| Formula | System | Method | Minimum bond length from adsorbed-species silicon to surface molybdenum [angstrom] | Shortest bond between an Si atom of the adsorbate and an Si atom of the surface [angstrom] | Minimum bond length from adsorbed-species hydrogen to surface molybdenum [angstrom] | max. Si-H bond length (adsorbate) [angstrom] | Adsorbate Si–I bond length [angstrom] |
|---|---|---|---|---|---|---|---|
| SiH2I adsorbed on Si-terminated Mo3Si(110) precovered with 8.9 Si per nm² | 1.35 nm² cell | rev-vdW-DF2 | 2.50 | 2.65 | 1.84 | 1.71 | 2.54 |